With EAM (force field), we obtain for tetragonal CoPt2Cu intermetallic (P4/mmm) a C44 of 89.61 GPa, an isotropic Poisson ratio (VRH) of 0.372, a polycrystalline P-wave velocity of 4.210 km/s, a transverse wave speed cT in a polycrystalline solid of 1.898 km/s and a Debye temperature derived from elastic moduli of 272.1 K.
Calculations on tetragonal V3NbCo2 intermetallic (P4/mmm) with DFT-r2SCAN (remark: doubtful) yield a C44 of 74.75 GPa and an isotropic Poisson ratio (VRH) of 0.362.
Calculations on tetragonal chromium ruthenium zinc nitride CrRu2ZnN (P4/mmm) with SevenNet-0 (machine-learned potential) yield a C44 of 26.25 GPa, an isotropic Poisson ratio (VRH) of 0.438, a polycrystalline P-wave velocity of 6.253 km/s, a transverse wave speed cT in a polycrystalline solid of 2.082 km/s and a Debye temperature derived from elastic moduli of 302.5 K.
With PET-OMat-S (machine-learned potential), we obtain for tetragonal Ti3TaCoAl5 intermetallic (P4mm) a C44 of 114.4 GPa, an isotropic Poisson ratio (VRH) of 0.250, a polycrystalline P-wave velocity of 6.339 km/s, a transverse wave speed cT in a polycrystalline solid of 3.658 km/s and a Debye temperature derived from elastic moduli of 485.8 K.